At the DFT (LDA) level, the AbA BcB AbA polytype of 3-layer MoSe2 (sites labeled bottom to top, uppercase for anions and lowercase for cations) (remark: not checked against measurements; the LDA lacks long-range dispersion) shows an interlayer binding energy per interface of 12.98 meV/Å². At the optB88-vdW//r²SCAN+rVV10 level, the reaction O-H* + TiCl4 → O-TiCl3* + HCl on O-terminated TiN(111) with 1 ML O on the sites of the next N layer and H on 1/3 of the O atoms (0.93 nm² supercell) (remark: r2SCAN+rVV10 missed its lab check on barriers; a structure isn't fully relaxed) shows an activation barrier relative to the adsorbed state of 0.47 eV and an ETS − E(separated reactants) of -0.44 eV. At the ωB97X-D3(BJ) level, the reactant complex of the gas-phase protolysis CuCl + HN(CH3)2 → Cu(N(CH3)2) + HCl (singlet state) shows a hydrogen–chlorine distance for the bond that the reaction forms of 4.44 Å and a MBO of the H–Cl bond that forms in the reaction of 0.00. At the r²SCAN-D4//ωB97X-D3(BJ) level, Pt(O2CH)2(g) dissociating to Pt(O2CH)(g) and O2CH(g) (remark: not checked against measurements) shows a bond dissociation energy (BDE) at 0 K of 4.67 eV. At the HSE06 ΔSCF on r²SCAN+rVV10 geometries level, a C atom (in CH3O; bonded to 3 H and O) of reacted Hf(OMe)4 (split into C3H9HfO3 (on O and Si) and CH3O (on Si)) on dehydrated amorphous SiO2 with strained, exposed Si sites and 1.4 free OH/nm² (adsorption density 0.69 nm⁻²) (remark: not checked against measurements; one small patch, and a learned potential made the glass; the surface is metastable, as it has a lower form; other products may be lower) shows a C 1s core-level shift vs. C bonded to 3 H and O in gaseous hafnium tetramethoxide of -0.08 eV. According to scalar-relativistic ωB97M-V, the isolated neutral Kr–Sr diatomic system (pair energy minus the sum of the isolated-atom energies, lowest state found) (remark: not checked against measurements) has an interaction energy ΔE_int at 2.2 Å of 3.767 eV, an interaction energy ΔE_int at 2.4 Å of 2.011 eV, an interaction energy ΔE_int at 2.6 Å of 1.116 eV, an interaction energy ΔE_int at 2.8 Å of 0.655 eV, an interaction energy ΔE_int at 3 Å of 0.407 eV and an interaction energy ΔE_int at 3.25 Å of 0.234 eV. According to DFT-r2SCAN, an In atom (neighbours O at 2.07, 2.08, 2.14, 2.27 and 2.29 Å; nearest metal Ga at 3.00 Å; 5.42 Å from the defect) at an O vacancy (charge +1; the missing O was bonded to 2 In, 1 Ga and 1 Zn; nearest metals Ga at 1.8 Å, Zn at 1.9 Å, In at 2.7 Å, In at 2.8 Å and Zn at 3.3 Å) in a-In–Ga–Zn–O with cation ratio In:Ga:Zn = 2:1:2 (remark: not checked against measurements; a learned potential made the glass; this method's Ga and In couplings were 30 to 70% too small in two measured radicals; the isotropic part lacks core polarization; this form is never the stable one in HSE06) has a ¹¹⁵In isotropic hyperfine coupling constant of 38.3 MHz, a ¹¹⁵In hyperfine interaction along the principal axis of weakest coupling of 37.6 MHz, a ¹¹⁵In A-tensor principal value (middle by absolute value) of 38.2 MHz and a ¹¹⁵In hyperfine coupling tensor principal component (largest in magnitude) of 39.2 MHz. At the DFT-r2SCAN level, hcp Ru(10-10) with a flat, clean surface (cut with its top layer 1.56 Å above the next, primitive surface cell) (remark: not checked against measurements) shows an interband reflection probability of electrons of 0.36. According to scalar-relativistic PBE0, an isolated pair of neutral Nb and Hg atoms (lowest electronic state found, head-on collision, by centre-of-mass energy) (remark: not checked against measurements) has a r_min at 1000 eV of 0.735 Å and a r_min at 3000 eV of 0.536 Å. According to r²SCAN+rVV10, a Pca2_1 Hf0.5Zr0.5O2 (001) slab in vacuum (6 cation layers) (polar c axis, layer-by-layer Hf/Zr ordering, coverage of 2 H2O on each face with 1 H⁺ relocated from the positive to the negative face, both per 26 Å²) (remark: not checked against measurements; sensitive to the arrangement of H; the k-mesh can miss a band edge) has an ionization energy (IE) of the surface toward which the polarization points of 6.00 eV, an ionization potential of the negatively polarized surface of 5.46 eV, an electron affinity E_vac − EC on the side with positive bound polarization charge of 1.51 eV, an electron affinity (negative polarization face) of 0.96 eV and a calculated band gap (counting any surface states) of 4.50 eV. At the DFT-r2SCAN level, an O atom (bonded to 2 In and 1 Zn; 3.36 Å from the defect) at interstitial H (charge -1; as a hydroxyl; nearest metals Ga at 2.5 Å, In at 2.7 Å, Zn at 3.0 Å, In at 3.4 Å and In at 3.5 Å) in amorphous InGaZnO4 cooled from the melt at 270 K/ps (remark: such values missed their lab check; a learned potential made the glass; it may ionize in a larger cell; metals trap two of the electrons, and in HSE06 such forms are almost never as stable as charge +1) shows a nuclear quadrupole coupling constant C_Q of ¹⁷O of 5.64 MHz and an electric-field-gradient (EFG) asymmetry η of 0.44. At the ωB97M-V//r²SCAN+rVV10 level, the reaction Ti(hfac)4* + 4 H* (on O) → Ti vacancy holding 4 H + Ti(hfac)4(g) at a top Ti atom (originally bonded to 5 O) on uncovered (110) surface of TiO2 in the rutile structure (1.15 nm² surface cell) (remark: not checked against measurements; crowded by its periodic images; sensitive to the slab's thickness) shows a desorption energy of the volatile etch product of 2.68 eV. According to DFT-HSE06, interstitial Mg in c-silicon (lowest formation energy configuration for each q) has a relaxation volume for q = +1, EF at the VBM of 12.2 Å3, a relaxation volume (charge state +1, electron reservoir at the CBM) of 9.4 Å3, a rate of change of the formation energy with equibiaxial tensile strain in (001), charge +1, Fermi level at the top of the valence band of -94 meV/% and a strain coefficient of the formation energy for uniaxial stress along [110], tension positive, charge state q = +1, EF = VBM of -44 meV/%. According to scalar-relativistic r²SCAN, the isolated neutral P–Ni diatomic system (unrestricted formalism, lowest electronic state obtained) (remark: spin-contaminated, so the true ground state's may differ) has a net number of unpaired spins at a separation of 0.35 Å of 1. According to r²SCAN+rVV10, the P21/c monoclinic phase of HfO2 with Bi dopants at 6.25% of cation sites and charge-neutralizing O vacancies at 1.56% of sites (zero stress, one Hf30Bi2O63 special quasirandom structure (SQS)) (remark: not checked against measurements) has a direction-averaged optical permittivity of 4.70. At the rev-vdW-DF2 level, the reaction Al(CH3CH(CH2)CH3)2* + TaI5* → Al(CH3CH(CH2)CH3)2I* + TaI4* on Al-terminated Al3Ta(110) (remark: this method puts whole depositions too far uphill) shows a ΔE of reaction with adsorbates at infinite separation of -1.42 eV. According to RPBE//rev-vdW-DF2, RhCl(PF3)2* + H* → Rh(PF3)2* + HCl* on Si-terminated RhSi(011) (MnP-type, b < a < c) (remark: this method puts whole depositions too far uphill) has a ΔE of reaction with adsorbates at infinite separation of 0.92 eV. According to DFT-r2SCAN, an additional copper atom in the amorphous Sc2O3 matrix (charge state q = 0, lowest-energy site per supercell, averaged over supercells) (remark: a learned potential made the glass; charge or spin leaves the guest in some cells) has an electrons lost by Cu according to Bader charge analysis of 0.30 e and a total magnetic moment of 1 Bohr magnetons. At the DFT-HSE06 level, an O vacancy near the interface of amorphous HfO2 on amorphous In3GaZn2O8 (1.1 Å into the amorphous HfO2 from interface 1, at a site bonded to 2 Hf + 1 Zn, Fermi level at the VBM of amorphous In3GaZn2O8, against O2 molecules) (remark: one site in one model; a lower structure may be missing; not checked against measurements) shows a formation energy (q = +2) of -1.23 eV. According to r²SCAN+rVV10 on rescaled rev-vdW-DF2 geometries, a single iodine solute atom on a substitutional site 2.2 Å below the (110) surface of niobium (remark: the same calculation in rev-vdW-DF2 missed its lab check on pure metals) has an I-for-Nb substitutional energy with μ(I) = E(HI, gas) − ½E(H2, gas) and μ(Nb) = E(solid Nb) per atom of 1.52 eV and a segregation energy E_seg with respect to the same type of site at a depth of 4.6 Å (negative if this site is favoured) of 0.65 eV. According to DFT-PBEsol, the Sr5Ti4O13 member of the Ruddlesden-Popper homologous series ((001) film at -2% biaxial strain, space group Ccce, the ideal Ruddlesden-Popper cell's axes a ≤ b) (remark: not checked against measurements) has a unit cell parameter a of 3.808 Å, a lattice constant b of 3.808 Å, a c-axis lattice constant of 36.409 Å, a formula-unit volume of 263.99 Å3 and an average cation–anion–cation bond angle between linked octahedra of 170.5 deg. At the CCSD(T)//ωB97X-D3(BJ) level, e + SnHCl → Cl + SnH+ + 2e (dissociative ionization, gas phase) (remark: not checked against measurements) shows a 0 K thermochemical threshold energy of 11.11 eV. According to r²SCAN+rVV10, Fe:Hf0.5Zr0.5O2 in the antipolar Pbca phase, 6.25 cation% Fe, with compensating V_O on 1.56% of O sites (zero stress, one Hf15Zr15Fe2O63 special quasirandom structure (SQS)) has an effective coordination number (ECN) of Fe of 5.7, a mean bond length around Fe of 2.060 Å, an effective coordination number (ECN) of Hf of 6.7, a mean bond length around Hf of 2.126 Å, an effective coordination number (ECN) of Zr of 6.8 and a mean bond length around Zr of 2.149 Å. According to DFT-PBEsol, a perovskite (SrTiO3)_8 cell with Mg occupying 1 and Nb occupying 2 of the Ti positions (most stable configuration found, fully relaxed, P1 symmetry, pseudocubic a ≤ b ≤ c) (remark: the same calculation in r2SCAN+rVV10 missed its lab check; the cell is polar, so this may be a frozen ferroelectric's response; its symmetry isn't settled; omits the quantum motion that keeps real SrTiO3 non-polar) has a soft-mode wavenumber along a of 27 cm^-1, a soft-mode frequency (E ∥ b) of 69 cm^-1, a soft TO mode frequency for E ∥ c of 119 cm^-1, a soft-mode share of the a-axis lattice permittivity of 0.12, a Δε_soft/ε_ion along b of 0.60 and a relative contribution of the soft mode to the lattice dielectric constant along c of 0.15.